interstitial C solute atom at the Σ27 asymmetric grain boundary of bcc Mo, (1 -4 1)/(-11 -4 5), 35.4° (site ranked 14 of 67 by stability with a machine-learned interatomic potential (1 = most stable), 0.79 solute atoms/nm²) was studied in PBEsol + Landauer transport (remark: the same calculation in r2SCAN missed its lab check on pure metals' clean boundaries), where its increase in resistance-area product over the clean boundary equals 0.012 fΩ m², its specific resistance equals 0.920 fΩ m², its ⟨R⟩ for electrons impinging from the (1 -4 1) grain equals 54.0 %, its ⟨R⟩ for electrons impinging from the (-11 -4 5) grain equals 53.4 % and its specific Landauer conductance (per unit area) equals 0.5834 ×10¹⁵ S/m².

Within r2SCAN + Landauer transport, S on the Si site at the (111) twin boundary in MnP-type NiSi (number of solute atoms per unit GB area = 2.63 nm⁻²) (remark: this method missed its lab check on pure metals' clean boundaries; may not be converged) is found to have an increase in resistance-area product over the clean boundary of 0.24 fΩ m², a specific resistance of 1.79 fΩ m², a mean electron reflectance of 52.3 % and a specific Landauer conductance (per unit area) of 0.2919 ×10¹⁵ S/m².

Within r2SCAN + Landauer transport, Mn substituting for Al at the Σ5 (210)[001] symmetric tilt grain boundary in L12 Al3Sc (0.89 solute atoms per nm²) (remark: this method missed its lab check on pure metals' clean boundaries; what a magnetic solute adds depends strongly on the functional; may not be converged) is found to have an increase in resistance-area product over the clean boundary of 0.35 fΩ m², a specific resistance of 1.89 fΩ m², a mean electron reflectance of 52.1 % and a specific Landauer conductance (per unit area) of 0.2761 ×10¹⁵ S/m².

Mo at the (10-12)[1-210] symmetric tilt grain boundary in hcp Ru (on Ru sites, solute coverage 1.46 atoms/nm²) was studied in LAK + Landauer transport (remark: the same calculation in r2SCAN missed its lab check on pure metals' clean boundaries; may not be converged), where its increase in resistance-area product over the clean boundary equals 0.002 fΩ m², its specific resistance equals 0.552 fΩ m², its mean electron reflectance equals 49.1 % and its specific Landauer conductance (per unit area) equals 0.8900 ×10¹⁵ S/m².

Within LAK + Landauer transport, Ti at the Σ3(111)[1-10] coherent twin boundary in fcc Cu (on Cu sites, solute coverage 6.02 atoms/nm²) (remark: the same calculation in r2SCAN missed its lab check on pure metals' clean boundaries; the solute hardly binds there; the solute's site lies off the boundary plane; may not be converged) is found to have an increase in resistance-area product over the clean boundary of 0.833 fΩ m², a specific resistance of 0.859 fΩ m², a mean electron reflectance of 48.9 % and a specific Landauer conductance (per unit area) of 0.5701 ×10¹⁵ S/m².

Within LAK + Landauer transport, Cl at the symmetric Σ11 (113)[1-10] tilt GB in face-centered cubic Ir (on Ir sites, solute coverage 1.17 atoms/nm²) (remark: the same calculation in r2SCAN missed its lab check on pure metals' clean boundaries; may not be converged) is found to have an increase in resistance-area product over the clean boundary of 0.067 fΩ m², a specific resistance of 0.365 fΩ m², a mean electron reflectance of 42.2 % and a specific Landauer conductance (per unit area) of 1.157 ×10¹⁵ S/m².

B substituting for Si at the (113) twin boundary in C54 TiSi2 (2.79 solute atoms per nm², with a the shortest axis and c the longest) was studied in PBEsol + Landauer transport (remark: the same calculation in r2SCAN missed its lab check on pure metals' clean boundaries; may not be converged), where its increase in resistance-area product over the clean boundary equals 0.090 fΩ m², its specific resistance equals 1.75 fΩ m², its mean electron reflectance equals 51.2 % and its specific Landauer conductance (per unit area) equals 0.2930 ×10¹⁵ S/m².

Within PBEsol + Landauer transport, Si at the Σ3(112)[1-10] symmetric tilt GB in fcc Al (on Al sites, solute coverage 5.12 atoms/nm²) (remark: the same calculation in r2SCAN missed its lab check on pure metals' clean boundaries; the solute changed the boundary's structure; may not be converged) is found to have an increase in resistance-area product over the clean boundary of -0.005 fΩ m², a specific resistance of 0.291 fΩ m², a mean electron reflectance of 30.3 % and a specific Landauer conductance (per unit area) of 1.041 ×10¹⁵ S/m².

Within LAK + Landauer transport, interstitial O atom at the asymmetric Σ75 interface joining (3 -4 0) and (2 -11 10) faces of fcc Rh grains, 52.2° misorientation (site ranked 148 of 164 by stability with a machine-learned interatomic potential (1 = most stable), 0.92 solute atoms/nm²) (remark: the same calculation in r2SCAN missed its lab check on pure metals' clean boundaries) is found to have an increase in resistance-area product over the clean boundary of 0.041 fΩ m², a specific resistance of 0.443 fΩ m², a ⟨R⟩ for electrons impinging from the (3 -4 0) grain of 51.2 %, a ⟨R⟩ for electrons impinging from the (2 -11 10) grain of 50.7 % and a specific Landauer conductance (per unit area) of 1.149 ×10¹⁵ S/m².

Within LAK + Landauer transport, W on the Ru site at the Σ3 (112)[1-10] symmetric tilt grain boundary of CsCl-type RuAl (number of solute atoms per unit GB area = 1.15 nm⁻²) (remark: the same calculation in r2SCAN missed its lab check on pure metals' clean boundaries; may not be converged) is found to have an increase in resistance-area product over the clean boundary of 0.177 fΩ m², a specific resistance of 0.873 fΩ m², a mean electron reflectance of 54.4 % and a specific Landauer conductance (per unit area) of 0.6224 ×10¹⁵ S/m².

Al substituting for Ni at the Σ3 (111)[1-10] symmetric tilt grain boundary in CsCl-type NiAl (7.04 solute atoms per nm²) was studied in LAK + Landauer transport (remark: the same calculation in r2SCAN missed its lab check on pure metals' clean boundaries; may not be converged), where its increase in resistance-area product over the clean boundary equals 0.789 fΩ m², its specific resistance equals 1.51 fΩ m², its mean electron reflectance equals 61.9 % and its specific Landauer conductance (per unit area) equals 0.4107 ×10¹⁵ S/m².

Within PBEsol + Landauer transport, a C11b MoSi2 bicrystal with Co-for-Mo substitution at its (112)[1-10] symmetric tilt boundary (number of solute atoms per unit GB area = 2.44 nm⁻²) (remark: the same calculation in r2SCAN missed its lab check on pure metals' clean boundaries; the functionals differ widely on the added resistance; may not be converged; sensitive to the cell, as the crystal has few channels) is found to have an increase in resistance-area product over the clean boundary of 0.4 fΩ m², a specific resistance of 14.1 fΩ m², a mean electron reflectance of 67.1 % and a specific Landauer conductance (per unit area) of 0.04746 ×10¹⁵ S/m².

Within r2SCAN + Landauer transport, S substituting for Cu at the (101)[010] symmetric tilt grain boundary in θ-CuAl2 (1.08 solute atoms per nm²) (remark: this method missed its lab check on pure metals' clean boundaries; a lower structure of the clean boundary exists; may not be converged) is found to have an increase in resistance-area product over the clean boundary of 0.129 fΩ m², a specific resistance of 0.797 fΩ m², a mean electron reflectance of 43.8 % and a specific Landauer conductance (per unit area) of 0.5493 ×10¹⁵ S/m².

Σ11 (113)[1-10] symmetric tilt grain boundary of CaF2-structured CoSi2 with substitutional W on Si sites (number of solute atoms per unit GB area = 2.13 nm⁻²) was studied in PBEsol + Landauer transport (remark: the same calculation in r2SCAN missed its lab check on pure metals' clean boundaries; may not be converged), where its increase in resistance-area product over the clean boundary equals 2 fΩ m², its specific resistance equals 3.87 fΩ m², its mean electron reflectance equals 75.8 % and its specific Landauer conductance (per unit area) equals 0.1958 ×10¹⁵ S/m².